DFT results

Within PBEsol on HSE06 geometries, the C_{O}–Ba_{Hf} complex in m-hafnium(IV) oxide (charge +1, spin 1/2, on the O site with 3 Hf at a mean 2.08 Å, about C1 symmetry, nucleus: O with 4 Hf at 2.09 to 2.25 Å, 2.62 Å from the atom with the most spin) (remark: this charge is never the stable one) is found to have an isotropic part of the ¹⁷O hyperfine tensor of -10.7 MHz, an A_dip(¹⁷O) (A∥ = A_iso + 2A_dip) of -3.17 MHz, an electric quadrupole interaction constant eQV_zz/h of O-17 of -1.05 MHz and a spin density integrated over the atom's Voronoi cell of 0.024 electrons.